We ran MACE-MPA-0 (machine-learned potential) on HfTiPd4 (Cmmm) and found that its V/N is 16.5 Å^3/atom.
We ran PET-OMAD-S+D3(BJ) (machine-learned potential) on Al5InSSe5 (No. 8) and found that its V/N is 23.4 Å^3/atom.